DFT results

| Formula | Space group | Case | Method | Density of states within about 0.4 eV of the Fermi level [states/eV per atom] |
|---|---|---|---|---|
| TiS | P63/mmc | V substituting for Ti, 1 in 18 | HSEsol | 0.372 |